DFT results

| compound | space group | case | method | remark | ⁹¹Zr Fermi contact term A_iso [MHz] |
|---|---|---|---|---|---|
| HfZrO4 | Pc | La on Zr's site next to W on Hf's site, polar orthorhombic phase, Hf and Zr in alternate (001) planes, charge 0, spin 1/2, about C1 symmetry, nucleus: Zr with 7 O at 2.03 to 2.26 Å, 3.48 Å from the atom with the most spin | PBEsol on HSE06 geometries | hardly checked against measurements for such a metal; the isotropic part is numerically unsure by about 3 MHz; the isotropic part lacks core polarization | -10.8 |
| baddeleyite (zirconium dioxide) | - | chlorine substituting for oxygen next to interstitial oxygen, charge -2, spin 1/2, on the O site with 3 Zr at a mean 2.09 Å, about C1 symmetry, nucleus: Zr with 6 O at 2.11 to 2.28 Å and 1 Cl at 2.48 Å, with the most spin | r²SCAN on HSE06 geometries | hardly checked against measurements for such a metal; much of the isotropic part may be the PAW potential's error; the isotropic part is numerically unsure by about 3 MHz; the orbital term is left out, and may be large; the isotropic part lacks core polarization; in a test radical the isotropic part was over 25% off the all-electron value | 57.9 |
| zircon (ZrSiO4) | - | oxygen vacancy defect, charge +1, spin 1/2, about Cs symmetry, nucleus: Zr with 8 O at 2.11 to 2.29 Å, 3.66 Å from the atom with the most spin | hybrid DFT (HSE06) | this charge is never the stable one; the isotropic part is numerically unsure by about 3 MHz; the isotropic part lacks core polarization | -15.2 |
| A-type lanthana | - | zirconium substituting for lanthanum, charge 0, spin 1/2, about Cs symmetry, nucleus: Zr with 5 O at 2.06 to 2.17 Å, part of the defect and with the most spin | hybrid DFT (HSE06) | hardly checked against measurements for such a metal; this charge is never the stable one; much of the isotropic part may be the PAW potential's error; the isotropic part is numerically unsure by about 3 MHz; the orbital term is left out, and may be large; the isotropic part lacks core polarization | -46.5 |
| alpha-aluminum oxide | - | lanthanum substituting for aluminum next to zirconium substituting for aluminum, charge +2, spin 1/2, about C1 symmetry, nucleus: Zr with 6 O at 2.00 to 2.10 Å, part of the defect, 5.41 Å from the atom with the most spin | hybrid DFT (HSE06) | the isotropic part is numerically unsure by about 3 MHz; the isotropic part lacks core polarization | 0.18 |
| aluminum nitride | - | titanium substituting for aluminum next to zirconium substituting for aluminum, charge +1, spin 1/2, about Cs symmetry, nucleus: Zr with 5 N at 2.03 to 2.87 Å, part of the defect, 3.12 Å from the atom with the most spin | hybrid DFT (HSE06) | hardly checked against measurements for such a metal; the isotropic part is numerically unsure by about 3 MHz; the isotropic part lacks core polarization | 9.11 |
| hafnia | Pca2_1, No. 29 | yttrium substituting for hafnium next to zirconium substituting for hafnium, charge 0, spin 1/2, about C1 symmetry, nucleus: Zr with 7 O at 2.04 to 2.25 Å, part of the defect, 4.38 Å from the atom with the most spin | r²SCAN on HSE06 geometries | the isotropic part is numerically unsure by about 3 MHz; the electron may be partly the host's own; the isotropic part lacks core polarization; in a test radical the isotropic part was over 25% off the all-electron value | -0.06 |